DFT results

reaction Ti(cyclo[CCHCHCHCH])Cl3* → TiCl3* + cyclo[CCHCHCHCH]* on Al-terminated γ-TiAl(110)
functional: harmonic transition-state theory on r²SCAN+rVV10//rev-vdW-DF2
remark: the same calculation in rev-vdW-DF2 missed its lab check on barriers; the energy of spin polarization is rev-vdW-DF2's; the slab's lower magnetic state isn't used
base-10 logarithm of the per-site reverse rate constant in s⁻¹ at 300 °C and unit coverages: 11.3

TiO2 (amorphous), reaction Ti-O + H2 → Ti-H + H-O of one molecule with one Ti-O bond, at one 1.82 Å bond picked for a low product, with the attacked Ti bonded to 5 O, and the leaving O to 2 Ti at an angle of 146° to the bond, with the molecule beside it, before it reacts
functional: r²SCAN+rVV10
remark: a learned potential made the glass; other bonds change too
d(Ti–O) between the attacked and leaving atoms: 1.95 Å
r(Ti_attacked–H_mol) for the molecule's attacking atom: 2.08 Å
r(attacking H···transferred H): 0.76 Å
distance between the leaving O and the transferred H: 2.42 Å

Si(100)-(2×1), with one OH and one H on each dimer, and every OH on the same side of the row, Mo atom (bonded to 2 O and 2 Cl, and to O of the surface) of intact adsorbed MoO2Cl2, coverage 0.85 per nm²
functional: r²SCAN on r²SCAN+rVV10 geometries
remark: at best metastable, as a reacted form is lower; less sure, as electrons probably drifted into a level that the hole pulls down
Bader charge on Mo in the core-hole state, including the charge of the hole: 2.10 e
screening electrons gained by the adsorbate with the core hole (Bader count, which overstates charge transfer): 0.76

w-AlN:B with B at 25% of cation sites, filling adjacent (0001) cation layers successively, σ = 0, Al36B12N48 supercell
functional: PBEsol
static dielectric constant in the c-plane, strain-clamped: 8.57
static relative permittivity εr along c at constant strain: 9.56

bare monoclinic HfO2(-111), one impact of a neutral 50 eV Ar atom, incident along the normal, aimed at a point 0.1 Å from the highest atom, which is O, on a line that passes 0.10 Å from O at the top and 1.82 Å from Hf 0.9 Å below the top, slab at 0 K, depths below the host's highest atom, negative above it
functional: r²SCAN molecular dynamics
remark: one trajectory, not a mean
rise in potential energy 30.8 fs into the simulation: 23.67 eV
rise in potential energy 61.9 fs into the simulation: 22.15 eV
rise in potential energy 90.6 fs into the simulation: 29.19 eV
rise in potential energy 115.9 fs into the simulation: 27.19 eV
rise in potential energy 163.7 fs into the simulation: 25.66 eV
rise in potential energy 189.3 fs into the simulation: 21.88 eV

amorphous phase of In-Ga-Zn-O with 4:1:1 cation stoichiometry, In atom (bonded to 5 O; to 4 O without the defect; 3.37 Å from the defect) at interstitial H (charge -1; as a hydroxyl; nearest metals In at 2.4 Å, Zn at 2.5 Å, In at 2.5 Å, In at 2.8 Å and In at 2.9 Å)
functional: r²SCAN
remark: such values missed their lab check, which had only other elements; a learned potential made the glass; metals trap two of the electrons, and in HSE06 such forms are almost never as stable as charge +1; includes a lasting rearrangement of the glass
¹¹⁵In C_Q: 134 MHz
electric-field-gradient (EFG) asymmetry η: 0.69

CH3CNHCH3(a) → CH3CNHCH2(a) + H(a) on the Ru(0001) facet
functional: RPBE//rev-vdW-DF2
forward activation barrier from the adsorbed reactant: 0.93 eV

the aqueous cleavage of the Si-Si bond of Si(OH)-Si at a corner of a ten-atom cage cut from silicon and capped with H, as on a (111) face (a cluster model of silicon) by water, 3 further explicit waters, in pure water, associative path
functional: LC-ωPBE-D3(BJ)/SMD//B3LYP-D4
remark: this method missed its lab check
relative Gibbs energy of the pre-reactive complex (25 °C, separated reactants as zero): 13.2 kJ mol⁻¹
ΔG(INT1, adduct) at 25 °C relative to separated reactants: 99.7 kJ mol⁻¹
Gibbs energy of the 2nd intermediate with respect to the infinitely separated reactants at 25 °C (bond ruptured, new group attached to the centre): 122.5 kJ mol⁻¹
ΔGPC relative to isolated reactants (T = 25 °C): -48.4 kJ mol⁻¹

C at the Σ3 (111)[1-10] symmetric tilt grain boundary of bcc W, 1 solute atom per 0.70 nm²
functional: r²SCAN
remark: only its sign was checked against measurements
Rice-Wang change in work of separation per solute atom, solute at its most stable site on either fracture surface (negative if embrittling): 1.10 eV
solute-induced change in work of separation, with the solute at its most stable site on either fracture surface: 0.25 J/m2

TaN (P-6m2), WC-type structure, under a constant hydrostatic tension of 2 GPa
functional: RPBE
unit-cell edge length a: 2.971 Å
c-axis lattice parameter: 2.918 Å

gaseous TiCpMe⁻, anion of: (cyclopentadienyl)(methyl)titanium
functional: ωB97M-V//ωB97X-D3(BJ)
remark: a ground state's spin is unsure; more diffuse functions might bind the anion more
spin multiplicity of the lowest electronic state: 4

surface formed by adsorbing HCl on bare AlN(10-10) at an areal density of 2.2 nm⁻², reaction HCl(g) → HCl(surface, split or whole), periodic surface cell, 0.93 nm² in area
functional: r²SCAN+rVV10
remark: not checked against measurements
mean differential reaction energy over the range from zero to this coverage: -3.71 eV
mean ΔE_rxn from 1.1 nm⁻² up to this coverage: -3.93 eV

layer of atomic F on the Pt(111) surface, 10.6 fluorine atoms per square nanometer
functional: RPBE on rescaled rev-vdW-DF2 geometries
remark: the same calculation in rev-vdW-DF2 missed its lab check on pure metals
mean adsorption energy per F atom (F taken from gaseous HF minus ½ H2, negative if exothermic): 1.11 eV

the aqueous cleavage of the Si-O bond of SiF3-OSi(NH2)3 (a cluster model of silicon oxynitride) by F⁻, 3 further explicit waters, etchant at 1 mol/L, associative path
functional: LC-ωPBE-D3(BJ)/SMD//B3LYP-D4
remark: this method missed its lab check; no saddle was found, so a constrained structure stands in for it; in ωB97M-V/SMD it lies below a neighboring minimum, so is no barrier from that side
Gibbs free energy change at 25 °C from the separated reactants to transition state 1 (Si-F bond-forming step): 36.1 kJ mol⁻¹

amorphous SiO2 bearing 4.1 OH per nm², with adsorbed NF3, coverage 0.69 per nm², reacted: split into NOF (with O from the surface, unbound) and 2 × F (on Si), 2 F-N bonds opened
functional: RPBE-D3//r²SCAN+rVV10
remark: the same calculation in r2SCAN+rVV10 missed its lab check; one small patch, and a learned potential made the glass; the surface is metastable, as it has a lower form; other products may be lower
E_ads for reactive adsorption from the gas phase (negative if exothermic): -4.50 eV

[Zn(H3SiO4)2(H2O)3] (solvent: water), trigonal bipyramidal, singlet, ligand bound by 2 O, protonated at O ×6; ligand, in any protonation state: silicate
functional: B3LYP-D4/C-PCM with no outer waters
internuclear distance between the most positively charged H and the O bonded to it: 0.971 Å
E_ZPE: 446.1 kJ mol⁻¹
CN of Zn: 5